Simulation summary

## cobalt palladium silicide CoPd2Si6 in P-3m1
PET-OMat-S (machine-learned potential) results
remark: doubtful: it relaxed to a cell whose proportions differ from the given one's by over 8%
lowest q = 0 optical phonon frequency ν_opt (minus sign if imaginary): 52.74 1/cm

## intermetallic CuAl in Pm-3m, +2.4% biaxial strain in the (001) plane, other dimensions held
DFT (r2SCAN) results
lowest q = 0 optical phonon frequency ν_opt (minus sign if imaginary): 234.5 1/cm

## ZrPt3Si2 in P6/mmm, on the lattice of ZrCo3Si2
DFT (r2SCAN) results
lowest q = 0 optical phonon frequency ν_opt (minus sign if imaginary): -81.79 1/cm

## Cl6MgRbSb in P312
DFT (r2SCAN) results
lowest q = 0 optical phonon frequency ν_opt (minus sign if imaginary): 27.71 1/cm
ε_∞ (isotropic average): 2.869
direction-averaged n(0): 1.694
birefringence (n_e − n_o): -0.151

## TaNi6Tl in P4/mmm
DFT (r2SCAN) results
lowest q = 0 optical phonon frequency ν_opt (minus sign if imaginary): 90.10 1/cm

## Ga2SeTe2 in Imm2
DFT (PBEsol) results
lowest q = 0 optical phonon frequency ν_opt (minus sign if imaginary): 45.01 1/cm

## L12 Ni3Sn in Pm-3m, +3% biaxial strain in the (001) plane
DFT (r2SCAN) results
lowest q = 0 optical phonon frequency ν_opt (minus sign if imaginary): 124.9 1/cm

## Rb4Na2AsP in P-6m2, on the lattice of K4Na2AsP
DFT (r2SCAN) results
lowest q = 0 optical phonon frequency ν_opt (minus sign if imaginary): 52.10 1/cm

## LiSbSe2 in R-3m
PET-OMat-S (machine-learned potential) results
lowest q = 0 optical phonon frequency ν_opt (minus sign if imaginary): 24.74 1/cm

## intermetallic TiIrPtCo in Pmmm
hybrid DFT (HSE06) results
lowest q = 0 optical phonon frequency ν_opt (minus sign if imaginary): 122.8 1/cm

## tungsten molybdenum selenide WMo3Se8 in P-6m2, +1.5% uniaxial strain along [11-20], other dimensions held
r²SCAN+D3(BJ) results
lowest q = 0 optical phonon frequency ν_opt (minus sign if imaginary): 16.04 1/cm

## strontium tin oxide SrSnO3 in Imma, +2.25% shear strain between [001] and [100]
DFT (r2SCAN) results
lowest q = 0 optical phonon frequency ν_opt (minus sign if imaginary): 65.04 1/cm
ε_∞ (isotropic average): 3.969
direction-averaged n(0): 1.992

## Y3CuSnS7 in P63
DFT (r2SCAN) results
lowest q = 0 optical phonon frequency ν_opt (minus sign if imaginary): 46.17 1/cm

## intermetallic MgAgZn2 in P4/mmm, on the lattice of MgPdZn2
vdW-DF-cx results
lowest q = 0 optical phonon frequency ν_opt (minus sign if imaginary): 134.9 1/cm

## Sr2BiNbO6 in R-3, on the lattice of Ba2BiNbO6
DFT (r2SCAN) results
lowest q = 0 optical phonon frequency ν_opt (minus sign if imaginary): -122.3 1/cm
ε_∞ (isotropic average): 5.345
direction-averaged n(0): 2.312
birefringence (n_e − n_o): -0.015

## chalcopyrite AgGaS2 in I-42d, -1.5% uniaxial strain along [001]
PET-MAD-S 1.6 (machine-learned potential) results
lowest q = 0 optical phonon frequency ν_opt (minus sign if imaginary): 38.58 1/cm

## magnesium copper tin selenide MgCu2SnSe4 in P-42m
DFT (PBEsol) results
lowest q = 0 optical phonon frequency ν_opt (minus sign if imaginary): 48.60 1/cm
mean κ_lat (T = 300 K): 5.320 W/m·K
κ_lat ⊥ c at 300 K: 5.556 W/m·K
c-axis lattice thermal conductivity at 300 K: 4.848 W/m·K
mean phonon thermal conductivity κ_ph at 300 K, excluding phonon-isotope scattering: 5.399 W/m·K

## Na2HfTeO6 in R-3
DFT (r2SCAN) results
lowest q = 0 optical phonon frequency ν_opt (minus sign if imaginary): 81.21 1/cm

## Al3As2P in P3m1
PET-OMat-S+D3(BJ) (machine-learned potential) results
lowest q = 0 optical phonon frequency ν_opt (minus sign if imaginary): 61.44 1/cm

## scandium gallium phosphide Sc2GaP in Cmcm, -0.5% biaxial strain in the (001) plane
DFT (PBEsol) results
lowest q = 0 optical phonon frequency ν_opt (minus sign if imaginary): 78.67 1/cm

## barium aluminum molybdenum oxide Ba3Al2MoO9 in P-3m1, at 6 GPa
PET-OMAD-S (machine-learned potential) results
lowest q = 0 optical phonon frequency ν_opt (minus sign if imaginary): 120.8 1/cm

## CoFCl in P21/m
r²SCAN+rVV10 results
lowest q = 0 optical phonon frequency ν_opt (minus sign if imaginary): 86.09 1/cm

## CdK2STe2Zn in Cm
DFT (r2SCAN) results
lowest q = 0 optical phonon frequency ν_opt (minus sign if imaginary): 42.41 1/cm
ε_∞ (isotropic average): 5.227
direction-averaged n(0): 2.286

## CdHgSSe in P63mc
hybrid DFT (HSE06) results
lowest q = 0 optical phonon frequency ν_opt (minus sign if imaginary): 22.28 1/cm